Relaxed structures from a DFT study of Ru on Hf's site in a stack of amorphous HfO2 between Ru(0001) electrodes

They can include metastable forms and reference structures, such as a clean host or a free molecule. Learned potentials proposed many of the starting structures, and made any amorphous part.

A periodic cell (Hf42O86Ru76, net moment 1 μB), relaxed in r2SCAN:
204
Lattice="9.7515 0 0 0.3751 9.7442 0 0.8912 0.2495 27.3937" pbc="T T T"
Ru 9.451 0.299 0.018
Ru 7.551 2.257 0.036
Ru 2.981 3.451 -0.002
Ru 5.732 4.145 0.003
Ru 1.934 8.106 0.003
Ru 2.289 0.941 0.054
Ru 0.389 2.807 0.12
Ru 8.293 4.767 0.064
Ru 3.817 0.46 2.039
Ru 6.425 1.113 2.016
Ru 4.559 3.076 2.022
Ru 2.688 5.045 1.981
Ru 5.299 5.694 1.999
Ru 7.928 6.322 2.025
Ru 0.811 6.956 2.007
Ru 3.45 7.616 2
Ru 6.067 8.272 1.995
Ru 8.673 8.904 2.029
Ru 1.562 9.56 2.047
Ru 9.054 1.757 2.115
Ru 1.932 2.418 2.139
Ru 7.183 3.707 2.112
Ru 9.818 4.381 2.113
Ru 9.419 0.231 4.194
Ru 2.327 0.88 4.184
Ru 4.945 1.545 4.17
Ru 7.549 2.179 4.197
Ru 0.425 2.854 4.194
Ru 3.066 3.548 4.173
Ru 5.67 4.187 4.158
Ru 8.312 4.821 4.191
Ru 1.219 5.475 4.178
Ru 3.814 6.103 4.175
Ru 6.434 6.761 4.177
Ru 9.07 7.411 4.182
Ru 1.941 8.041 4.189
Ru 4.572 8.701 4.181
Ru 7.181 9.343 4.178
Ru 1.941 2.398 6.243
Ru 3.799 0.444 6.331
Ru 6.435 1.106 6.343
Ru 9.049 1.75 6.322
Ru 4.566 3.092 6.297
Ru 7.155 3.708 6.293
Ru 9.81 4.388 6.296
Ru 7.942 6.304 6.315
Ru 0.805 6.973 6.345
Ru 3.444 7.612 6.322
Ru 6.045 8.266 6.348
Ru 1.545 9.559 6.327
Ru 2.698 5.026 6.353
Ru 5.324 5.673 6.356
Ru 8.671 8.914 6.364
Ru 0.492 2.858 8.267
Ru 3.073 3.453 8.321
Ru 2.32 0.861 8.398
Ru 4.966 1.616 8.352
Ru 7.49 2.223 8.352
Ru 5.681 4.135 8.359
Ru 8.328 4.694 8.356
Ru 1.201 5.472 8.424
Ru 6.502 6.77 8.42
Ru 9.038 7.366 8.394
Ru 1.95 8.089 8.353
Ru 4.52 8.701 8.427
Ru 7.111 9.409 8.43
Ru 9.425 0.191 8.483
Ru 3.833 6.088 8.475
O 1.856 2.356 9.856
O 8.794 3.577 10.212
O 7.688 7.115 10.317
O 6.528 0.272 10.51
O 1.285 5.319 10.557
O 9.268 0.198 10.744
O 3.773 5.921 10.726
Hf 2.157 7.297 10.935
Hf 9.824 2.097 11.042
Hf 8.932 5.532 10.99
Hf 2.921 3.892 11.083
Hf 5.732 6.341 11.115
Hf 4.557 0.229 11.195
O 4.162 2.199 11.487
O 7.012 4.914 11.632
O 9.946 7.386 11.638
Hf 8.183 8.776 11.586
O 3.027 9.046 11.726
O 5.907 8.199 11.873
O 1.356 3.227 12.128
O 3.631 4.239 12.901
O 2.321 6.756 12.947
O 9.13 2.022 12.957
O 9.206 4.901 12.965
O 8.007 7.127 13.128
O 5.4 6.097 13.18
O 4.602 0.367 13.28
O 7.688 9.623 13.435
Hf 4.394 2.465 13.689
O 6.422 2.886 13.685
Hf 7.236 4.855 13.731
Hf 10.115 6.646 13.749
O 2.376 1.608 13.777
Hf 2.851 9.329 13.79
Hf 6.237 8.028 13.975
Hf 0.893 2.975 14.132
Hf 3.616 5.887 14.309
O 1.009 8.533 14.342
Hf 7.857 1.548 14.476
O 1.536 4.973 14.533
O 4.2 7.972 14.483
O 8.384 3.746 15.171
O 4.421 4.248 15.216
O 6.797 6.251 15.17
O 9.798 1.513 15.4
O 4.508 1.677 15.61
O 9.61 6.508 15.739
O 6.277 8.708 15.919
O 2.014 3.084 16.02
O 2.634 9.665 15.991
O 2.648 6.753 16.12
O 7.369 1.6 16.402
Hf 0.982 8.273 16.473
Hf 1.352 5.077 16.622
O 8.768 8.744 16.576
Hf 4.677 9.676 16.669
Hf 4.102 3.23 16.922
Hf 7.399 7.146 16.873
Ru 1.356 1.469 17.005
Hf 7.978 3.435 17.214
O 5.358 6.539 17.704
O 5.912 3.657 17.764
O 9.858 4.036 17.8
O 3.082 4.764 17.765
O 7.826 5.435 17.949
Hf 7.643 0.304 18.028
O 3.225 1.632 18.007
O 1.061 6.69 18.005
O 5.617 0.666 18.094
O 10.685 9.625 18.111
O 3.887 8.749 18.222
Hf 3.31 6.822 18.346
O 7.377 8.196 18.621
O 8.173 2.15 18.761
Hf 5.981 5.226 19.101
Hf 9.57 5.566 19.579
Hf 4.355 0.779 19.705
O 2.413 7.589 20.024
O 4.231 5.971 20.052
O 8.657 9.771 20.149
O 1.522 4.883 20.219
Hf 1.018 9.074 20.21
O 7.374 6.177 20.274
O 9.518 7.452 20.378
O 5.495 8.732 20.477
O 8.637 4.062 20.604
O 6.105 1.385 20.739
O 10.321 1.521 20.666
O 5.796 4.059 20.741
Hf 7.449 8.159 20.714
O 3.584 2.518 20.844
O 3.156 9.742 20.799
Hf 8.347 2.062 20.858
Hf 3.049 4.552 21.337
Hf 3.968 7.745 21.385
Hf 7.2 5.057 22.024
Hf 1.99 1.411 22.11
Hf 5.316 2.484 22.223
O 5.843 6.764 22.19
O 1.199 9.155 22.303
O 2.825 6.276 22.447
O 7.31 3.058 22.536
O 1.884 3.43 22.693
O 8.929 5.88 22.697
O 7.639 8.546 22.8
O 8.776 1.224 22.86
O 3.976 1.171 22.968
O 4.559 4.225 22.971
O 4.086 8.349 23.368
Hf 9.375 9.072 23.612
O 6.885 5.287 24.136
Hf 6.107 7.442 24.094
O 1.714 1.27 24.184
Hf 2.583 6.965 24.321
Hf 7.927 2.201 24.424
O 5.919 2.35 24.456
O 10.304 7.497 24.543
O 9.298 3.667 24.556
Hf 9.07 5.8 24.624
Hf 3.61 0.301 24.734
Hf 1.582 3.247 24.707
Hf 5.207 4.289 24.896
O 1.639 5.312 25.065
O 4.511 6.297 25.055
O 8.413 0.388 25.263
O 7.789 7.327 25.264
O 5.684 9.09 25.263
O 3.506 3.311 25.351
O 2.72 8.642 25.424
Ru 5.852 1.858 27.339
Ru 2 5.63 27.305
Ru 4.689 6.329 27.278
Ru 7.395 7.005 27.301
Ru 5.487 8.987 27.328
Ru 8.133 9.658 27.31
Ru 9.968 7.626 27.359

A periodic cell (Hf42O86Ru76, net moment 1 μB), relaxed in r2SCAN:
204
Lattice="9.7515 0 0 0.3751 9.7442 0 0.8912 0.2495 27.3937" pbc="T T T"
Ru 9.442 0.3 0.019
Ru 7.544 2.257 0.036
Ru 5.725 4.146 0.004
Ru 1.924 8.106 0.004
Ru 2.286 0.94 0.054
Ru 0.383 2.807 0.124
Ru 8.285 4.771 0.063
Ru 3.81 0.461 2.039
Ru 6.418 1.115 2.015
Ru 4.552 3.076 2.023
Ru 2.68 5.046 1.982
Ru 5.291 5.694 2.001
Ru 7.919 6.322 2.027
Ru 0.804 6.958 2.011
Ru 3.442 7.617 2.001
Ru 6.06 8.273 1.995
Ru 8.666 8.907 2.033
Ru 1.555 9.562 2.05
Ru 9.046 1.757 2.118
Ru 1.925 2.419 2.137
Ru 7.177 3.708 2.115
Ru 9.81 4.383 2.114
Ru 9.413 0.232 4.195
Ru 2.321 0.88 4.184
Ru 4.939 1.546 4.17
Ru 7.542 2.18 4.198
Ru 0.418 2.855 4.194
Ru 3.059 3.549 4.173
Ru 5.663 4.187 4.16
Ru 8.305 4.822 4.193
Ru 1.213 5.476 4.179
Ru 3.807 6.104 4.177
Ru 6.427 6.761 4.178
Ru 9.063 7.411 4.185
Ru 1.934 8.043 4.191
Ru 4.566 8.701 4.182
Ru 7.174 9.344 4.179
Ru 1.936 2.397 6.24
Ru 3.793 0.444 6.331
Ru 6.429 1.106 6.344
Ru 9.043 1.75 6.322
Ru 4.56 3.092 6.298
Ru 7.149 3.709 6.295
Ru 9.803 4.39 6.297
Ru 7.935 6.304 6.315
Ru 0.799 6.974 6.347
Ru 3.438 7.613 6.325
Ru 1.54 9.559 6.329
Ru 2.692 5.026 6.354
Ru 5.317 5.674 6.359
Ru 6.038 8.266 6.35
Ru 8.664 8.914 6.365
Ru 0.488 2.86 8.263
Ru 3.068 3.454 8.32
Ru 2.316 0.858 8.4
Ru 4.961 1.616 8.353
Ru 7.483 2.224 8.353
Ru 5.675 4.135 8.36
Ru 8.323 4.693 8.357
Ru 1.194 5.474 8.425
Ru 6.496 6.769 8.422
Ru 9.03 7.366 8.395
Ru 1.944 8.089 8.359
Ru 4.514 8.7 8.429
Ru 7.104 9.408 8.431
Ru 9.417 0.189 8.483
Ru 3.825 6.088 8.479
O 1.857 2.352 9.844
O 8.777 3.581 10.21
O 7.687 7.112 10.321
O 6.513 0.275 10.507
O 1.275 5.328 10.557
O 9.254 0.181 10.731
O 3.761 5.916 10.74
Hf 9.808 2.083 11.011
Hf 8.923 5.526 11.005
Hf 2.145 7.295 10.952
Hf 2.919 3.891 11.078
Hf 5.718 6.352 11.117
Hf 4.545 0.23 11.208
O 4.155 2.206 11.489
O 6.993 4.923 11.629
Hf 8.164 8.775 11.588
O 9.936 7.384 11.664
O 3.027 9.036 11.73
O 5.907 8.203 11.88
O 1.327 3.24 12.08
O 9.126 2.014 12.927
O 3.561 4.231 12.932
O 9.186 4.9 12.981
O 2.315 6.78 12.976
O 7.994 7.131 13.144
O 5.369 6.104 13.183
O 4.584 0.354 13.288
O 7.674 9.626 13.428
O 6.39 2.859 13.618
O 2.355 1.589 13.709
Hf 4.37 2.459 13.695
Hf 7.19 4.841 13.732
Hf 10.088 6.661 13.77
Hf 2.848 9.32 13.805
Hf 6.234 8.02 13.999
Hf 0.911 2.999 14.075
Hf 3.604 5.886 14.337
Hf 7.84 1.569 14.438
O 1.009 8.526 14.392
O 4.201 7.974 14.545
O 1.495 5.01 14.556
O 8.272 3.726 15.142
O 4.486 4.264 15.203
O 6.79 6.237 15.18
O 9.814 1.573 15.345
O 4.541 1.659 15.602
O 9.552 6.484 15.772
O 2.126 3.097 15.882
O 6.331 8.658 15.946
O 2.629 9.718 15.986
O 2.605 6.742 16.165
O 7.401 1.537 16.388
Hf 1.049 8.303 16.512
O 8.827 8.749 16.506
Hf 1.308 5.021 16.641
Hf 4.707 9.644 16.661
Hf 7.588 7.102 16.815
Ru 1.317 1.592 16.938
Hf 4.106 3.22 16.9
Hf 7.982 3.351 17.196
O 9.993 3.515 17.506
O 3.032 4.721 17.75
O 5.353 6.479 17.74
O 5.914 3.648 17.755
Hf 7.714 0.253 18.022
O 3.263 1.631 18.003
O 7.988 5.352 17.971
O 5.643 0.567 18.108
O 0.956 6.583 18.053
O 3.801 8.687 18.123
O 10.588 9.653 18.13
Hf 3.34 6.757 18.349
O 7.514 8.116 18.594
O 8.081 2.128 18.792
Hf 6.045 5.203 19.093
Hf 4.362 0.8 19.692
Hf 9.565 5.698 19.72
O 2.41 7.587 20.004
O 4.244 5.925 20.07
O 1.507 4.869 20.221
Hf 1.038 9.118 20.208
O 8.653 9.775 20.169
O 7.395 6.205 20.295
O 5.47 8.694 20.398
O 9.536 7.511 20.538
O 8.64 4.074 20.594
O 10.326 1.541 20.661
O 5.845 4.028 20.719
Hf 7.417 8.197 20.724
O 6.082 1.339 20.774
O 3.165 9.754 20.779
Hf 8.349 2.085 20.852
O 3.592 2.532 20.851
Hf 3.038 4.546 21.336
Hf 3.96 7.736 21.374
Hf 7.176 5.054 22.03
Hf 1.992 1.415 22.122
Hf 5.315 2.479 22.232
O 5.842 6.786 22.185
O 1.242 9.207 22.311
O 2.817 6.276 22.439
O 7.309 3.057 22.546
O 1.888 3.433 22.71
O 8.944 5.818 22.673
O 7.639 8.55 22.803
O 8.787 1.239 22.858
O 3.967 1.177 22.981
O 4.597 4.248 22.952
O 4.082 8.348 23.36
Hf 9.389 9.088 23.591
O 6.892 5.312 24.131
Hf 6.112 7.451 24.097
O 1.717 1.278 24.203
Hf 2.583 6.956 24.315
Hf 7.929 2.197 24.428
O 5.919 2.354 24.463
O 10.307 7.488 24.466
O 9.292 3.667 24.579
Hf 9.076 5.803 24.604
Hf 3.594 0.285 24.737
Hf 1.579 3.25 24.725
Hf 5.223 4.298 24.898
O 1.619 5.321 25.072
O 4.515 6.301 25.056
O 8.424 0.378 25.254
O 3.504 3.373 25.343
O 7.801 7.331 25.267
O 5.681 9.091 25.265
O 2.701 8.63 25.421
Ru 5.841 1.858 27.337
Ru 1.99 5.635 27.307
Ru 4.682 6.332 27.278
Ru 7.389 7.004 27.301
Ru 5.48 8.988 27.329
Ru 8.128 9.659 27.309
Ru 3.862 3.704 27.39
Ru 9.956 7.626 27.371

A periodic cell (Hf42O86Ru76, net moment 1 μB), relaxed in r2SCAN:
204
Lattice="9.7515 0 0 0.3751 9.7442 0 0.8912 0.2495 27.3937" pbc="T T T"
Ru 9.444 0.3 0.016
Ru 7.545 2.257 0.037
Ru 5.728 4.147 0.004
Ru 1.931 8.113 0.004
Ru 2.292 0.943 0.056
Ru 0.385 2.807 0.125
Ru 8.287 4.769 0.059
Ru 3.813 0.46 2.038
Ru 6.421 1.114 2.014
Ru 4.553 3.076 2.021
Ru 2.682 5.046 1.978
Ru 5.294 5.695 1.998
Ru 7.922 6.321 2.02
Ru 0.806 6.958 2.006
Ru 3.444 7.618 2.001
Ru 6.063 8.272 1.995
Ru 8.668 8.906 2.028
Ru 9.047 1.754 2.119
Ru 1.928 2.418 2.133
Ru 7.179 3.707 2.116
Ru 9.812 4.384 2.111
Ru 1.555 9.561 2.051
Ru 9.414 0.228 4.192
Ru 2.323 0.877 4.179
Ru 4.94 1.544 4.167
Ru 7.542 2.177 4.196
Ru 0.42 2.853 4.19
Ru 3.06 3.547 4.169
Ru 5.664 4.186 4.157
Ru 8.306 4.82 4.189
Ru 1.214 5.474 4.175
Ru 3.809 6.101 4.173
Ru 6.429 6.759 4.176
Ru 9.064 7.408 4.181
Ru 1.935 8.04 4.188
Ru 4.568 8.698 4.181
Ru 7.175 9.341 4.177
Ru 1.937 2.391 6.232
Ru 3.794 0.439 6.327
Ru 6.429 1.1 6.343
Ru 9.042 1.744 6.317
Ru 4.56 3.086 6.294
Ru 7.149 3.703 6.291
Ru 9.803 4.387 6.29
Ru 2.691 5.022 6.348
Ru 7.935 6.301 6.312
Ru 0.8 6.969 6.343
Ru 3.438 7.607 6.321
Ru 6.039 8.26 6.349
Ru 1.54 9.554 6.325
Ru 5.317 5.67 6.356
Ru 8.663 8.908 6.362
Ru 0.487 2.853 8.254
Ru 3.065 3.447 8.311
Ru 8.321 4.686 8.347
Ru 2.316 0.843 8.395
Ru 4.96 1.611 8.35
Ru 7.483 2.22 8.351
Ru 5.674 4.128 8.355
Ru 1.192 5.465 8.416
Ru 6.497 6.763 8.422
Ru 9.028 7.359 8.392
Ru 1.945 8.081 8.355
Ru 4.513 8.693 8.425
Ru 7.106 9.401 8.43
Ru 9.415 0.175 8.48
Ru 3.822 6.079 8.475
O 1.849 2.322 9.824
O 8.743 3.565 10.192
O 7.684 7.092 10.325
O 6.519 0.253 10.505
O 1.257 5.316 10.539
O 9.248 0.142 10.724
O 3.75 5.889 10.731
Hf 9.776 2.056 10.979
Hf 8.903 5.498 11.015
Hf 2.128 7.263 10.953
Hf 2.917 3.86 11.062
Hf 5.702 6.345 11.121
Hf 4.55 0.206 11.191
O 4.156 2.18 11.464
O 6.963 4.911 11.624
Hf 8.152 8.751 11.609
O 9.921 7.358 11.681
O 3.035 9.001 11.705
O 5.914 8.188 11.888
O 1.289 3.238 12.02
O 9.104 1.989 12.901
O 3.542 4.186 12.924
O 9.138 4.878 12.978
O 2.318 6.745 12.962
O 5.352 6.094 13.189
O 7.98 7.121 13.176
O 4.578 0.323 13.273
O 7.663 9.616 13.44
O 2.354 1.57 13.623
O 6.372 2.834 13.579
Hf 4.371 2.422 13.691
Hf 7.155 4.842 13.742
Hf 10.082 6.637 13.782
Hf 2.863 9.297 13.777
Hf 0.927 2.951 14.007
Hf 6.214 8.018 14.03
Hf 3.586 5.836 14.329
Hf 7.818 1.572 14.436
O 1.062 8.465 14.432
O 1.444 4.942 14.484
O 4.185 7.961 14.579
O 8.155 3.708 15.168
O 4.483 4.195 15.193
O 6.751 6.239 15.205
O 9.786 1.6 15.31
O 4.53 1.575 15.601
O 9.502 6.371 15.748
O 2.117 3.068 15.835
O 2.61 9.845 15.874
O 6.352 8.653 15.978
O 2.565 6.569 16.062
O 7.396 1.485 16.402
O 8.96 8.703 16.512
Hf 1.249 4.962 16.57
Hf 1.261 8.322 16.561
Hf 4.654 9.585 16.713
Hf 7.702 7.1 16.766
Ru 1.272 1.604 16.909
Hf 4.068 3.153 16.887
Hf 7.924 3.322 17.207
O 9.954 3.444 17.477
O 3.301 8.445 17.696
O 5.858 3.631 17.776
O 2.955 4.611 17.752
O 5.219 6.477 17.828
Hf 7.794 0.207 18.008
O 3.277 1.522 18.013
O 7.965 5.333 17.963
O 0.962 6.529 18.024
O 5.598 0.459 18.156
O 10.535 9.707 18.161
Hf 3.237 6.58 18.409
O 7.557 8.084 18.568
O 8.029 2.112 18.811
Hf 6.035 5.209 19.096
Hf 9.566 5.712 19.696
Hf 4.435 0.891 19.774
O 2.444 7.633 20.013
O 4.237 5.886 20.149
O 1.545 4.943 20.189
Hf 1.05 9.145 20.213
O 8.656 9.776 20.185
O 7.415 6.211 20.283
O 5.46 8.707 20.347
O 9.557 7.521 20.516
O 8.703 4.086 20.611
O 10.332 1.556 20.671
O 5.934 4.024 20.725
Hf 7.418 8.201 20.71
O 6.122 1.358 20.844
O 3.2 9.806 20.767
Hf 8.352 2.105 20.86
O 3.627 2.601 20.87
Hf 3.004 4.576 21.395
Hf 3.979 7.749 21.379
Hf 7.224 5.081 22.028
Hf 1.999 1.434 22.134
O 5.875 6.828 22.162
Hf 5.341 2.544 22.279
O 1.265 9.227 22.317
O 2.801 6.323 22.463
O 7.347 3.095 22.573
O 1.86 3.446 22.724
O 8.98 5.858 22.687
O 7.656 8.567 22.792
O 8.802 1.258 22.871
O 3.982 1.217 22.978
O 4.606 4.303 22.957
O 4.112 8.378 23.358
Hf 9.401 9.107 23.59
O 6.903 5.352 24.12
Hf 6.132 7.482 24.085
O 1.738 1.298 24.213
Hf 2.596 6.989 24.34
Hf 7.944 2.219 24.445
O 5.93 2.39 24.461
O 10.319 7.527 24.513
O 9.301 3.694 24.6
Hf 9.092 5.831 24.619
Hf 3.626 0.32 24.738
Hf 1.587 3.264 24.758
Hf 5.245 4.346 24.92
O 1.627 5.344 25.073
O 4.531 6.336 25.059
O 8.434 0.39 25.256
O 3.524 3.411 25.328
O 7.809 7.357 25.27
O 5.705 9.116 25.266
O 2.73 8.669 25.424
Ru 5.84 1.86 27.338
Ru 1.993 5.637 27.303
Ru 4.685 6.341 27.279
Ru 7.392 7.007 27.3
Ru 5.485 8.99 27.33
Ru 8.131 9.66 27.307
Ru 3.863 3.705 27.384
Ru 9.962 7.631 27.363

A periodic cell (Hf42O86Ru76, net moment 2.9 μB), relaxed in r2SCAN:
204
Lattice="9.7515 0 0 0.3751 9.7442 0 0.8912 0.2495 27.3937" pbc="T T T"
Ru 9.434 0.296 0.017
Ru 7.534 2.256 0.036
Ru 5.717 4.145 0.003
Ru 1.918 8.107 0.004
Ru 2.272 0.941 0.056
Ru 0.372 2.805 0.117
Ru 8.276 4.765 0.059
Ru 3.801 0.458 2.038
Ru 6.408 1.109 2.015
Ru 4.542 3.073 2.02
Ru 2.671 5.043 1.978
Ru 5.282 5.692 1.997
Ru 7.911 6.319 2.021
Ru 0.794 6.954 2.006
Ru 3.433 7.614 2.001
Ru 6.05 8.269 1.995
Ru 8.656 8.902 2.027
Ru 1.545 9.558 2.048
Ru 9.038 1.753 2.114
Ru 1.915 2.416 2.136
Ru 7.167 3.703 2.11
Ru 9.801 4.379 2.109
Ru 9.402 0.227 4.192
Ru 2.31 0.877 4.181
Ru 4.929 1.541 4.168
Ru 7.533 2.173 4.194
Ru 0.409 2.849 4.191
Ru 3.048 3.544 4.17
Ru 5.652 4.183 4.155
Ru 8.295 4.817 4.187
Ru 1.203 5.47 4.174
Ru 3.798 6.098 4.172
Ru 6.418 6.756 4.174
Ru 9.053 7.406 4.178
Ru 1.925 8.037 4.186
Ru 4.556 8.697 4.18
Ru 7.164 9.338 4.176
Ru 1.922 2.392 6.242
Ru 3.783 0.439 6.328
Ru 6.418 1.1 6.343
Ru 9.034 1.744 6.32
Ru 4.548 3.084 6.292
Ru 7.137 3.7 6.286
Ru 9.793 4.38 6.29
Ru 2.683 5.019 6.347
Ru 7.925 6.298 6.311
Ru 0.789 6.966 6.337
Ru 3.428 7.605 6.317
Ru 6.029 8.259 6.346
Ru 1.529 9.553 6.324
Ru 5.307 5.666 6.352
Ru 8.654 8.908 6.36
Ru 7.477 2.216 8.349
Ru 0.467 2.852 8.27
Ru 3.057 3.447 8.314
Ru 8.31 4.693 8.343
Ru 1.934 8.079 8.344
Ru 2.304 0.847 8.394
Ru 4.949 1.608 8.351
Ru 5.665 4.126 8.354
Ru 1.188 5.462 8.415
Ru 6.489 6.762 8.416
Ru 9.023 7.356 8.385
Ru 4.502 8.697 8.421
Ru 7.094 9.399 8.429
Ru 9.408 0.179 8.48
Ru 3.818 6.077 8.47
O 1.841 2.334 9.848
O 8.802 3.543 10.178
O 7.668 7.086 10.303
O 6.512 0.232 10.513
O 1.28 5.28 10.535
O 9.253 0.177 10.741
O 3.776 5.89 10.711
Hf 2.159 7.275 10.924
Hf 9.812 2.07 11.043
Hf 8.934 5.509 10.97
Hf 2.908 3.859 11.076
Hf 5.738 6.285 11.119
Hf 4.541 0.193 11.203
O 4.149 2.16 11.476
O 7.035 4.857 11.609
O 9.939 7.363 11.597
Hf 8.174 8.741 11.579
O 3.023 9.004 11.718
O 5.892 8.15 11.873
O 1.354 3.179 12.134
O 3.645 4.202 12.877
O 9.223 4.856 12.945
O 2.281 6.645 12.888
O 9.095 2.008 12.955
O 8.01 7.072 13.083
O 5.445 5.995 13.175
O 4.585 0.353 13.29
O 7.68 9.574 13.441
Hf 4.384 2.449 13.699
O 6.425 2.867 13.721
Hf 7.257 4.822 13.716
Hf 10.118 6.612 13.715
O 2.373 1.622 13.824
Hf 2.869 9.331 13.812
Hf 6.228 7.969 13.962
Hf 0.841 2.967 14.136
Hf 3.597 5.846 14.269
O 4.199 7.861 14.303
O 1.006 8.511 14.276
Hf 7.846 1.498 14.486
O 1.536 4.927 14.532
O 8.444 3.735 15.18
O 4.368 4.217 15.222
O 6.843 6.241 15.164
O 9.783 1.455 15.389
O 4.484 1.691 15.635
O 9.666 6.516 15.705
O 6.178 8.698 15.898
O 2.721 9.492 15.921
O 1.921 3.072 16.102
O 2.674 6.722 16.086
O 7.359 1.629 16.41
Hf 0.958 8.273 16.408
Hf 1.351 5.112 16.616
O 8.729 8.742 16.572
Hf 4.65 9.719 16.712
Hf 7.276 7.174 16.908
Hf 4.09 3.245 16.954
Ru 1.3 1.491 17.064
Hf 7.972 3.475 17.22
O 5.337 6.576 17.703
O 5.9 3.677 17.768
O 9.809 4.199 17.849
O 3.079 4.784 17.786
O 7.756 5.472 17.946
Hf 7.648 0.334 18.03
O 3.222 1.657 18.047
O 1.094 6.769 17.975
O 5.626 0.705 18.123
O 10.661 9.681 18.088
O 3.893 8.785 18.287
Hf 3.279 6.86 18.351
O 7.346 8.243 18.636
O 8.188 2.19 18.758
Hf 5.948 5.243 19.114
Hf 9.555 5.571 19.578
Hf 4.356 0.8 19.729
O 2.388 7.611 20.04
O 4.212 6.007 20.052
O 8.654 9.804 20.146
O 1.511 4.916 20.231
Hf 1.004 9.093 20.231
O 7.343 6.204 20.277
O 9.498 7.481 20.356
O 5.493 8.764 20.516
O 8.617 4.092 20.611
O 10.311 1.548 20.674
O 5.771 4.082 20.747
Hf 7.448 8.185 20.718
O 6.113 1.416 20.76
O 3.144 9.763 20.816
Hf 8.332 2.087 20.867
O 3.576 2.538 20.862
Hf 3.043 4.576 21.345
Hf 3.954 7.771 21.393
Hf 7.179 5.087 22.032
Hf 1.983 1.441 22.114
Hf 5.307 2.506 22.243
O 5.819 6.778 22.205
O 1.17 9.169 22.303
O 7.301 3.09 22.544
O 2.815 6.297 22.454
O 1.879 3.457 22.7
O 8.907 5.919 22.695
O 7.62 8.57 22.807
O 8.754 1.242 22.864
O 3.968 1.191 22.979
O 4.555 4.252 22.977
O 4.067 8.37 23.377
Hf 9.354 9.091 23.623
O 6.876 5.311 24.144
Hf 6.095 7.464 24.1
O 1.699 1.29 24.182
Hf 2.571 6.982 24.328
Hf 7.917 2.227 24.429
O 5.911 2.372 24.46
O 9.288 3.694 24.546
O 10.293 7.517 24.545
Hf 9.06 5.822 24.622
Hf 3.592 0.319 24.741
Hf 1.569 3.266 24.716
Hf 5.199 4.313 24.907
O 1.623 5.33 25.068
O 4.497 6.316 25.061
O 8.404 0.413 25.272
O 3.495 3.336 25.346
O 7.783 7.352 25.265
O 5.67 9.11 25.267
O 2.7 8.661 25.429
Ru 5.833 1.857 27.338
Ru 1.983 5.632 27.305
Ru 4.672 6.332 27.278
Ru 7.379 7.006 27.299
Ru 5.47 8.988 27.33
Ru 8.115 9.656 27.312
Ru 3.854 3.7 27.389
Ru 9.952 7.625 27.357
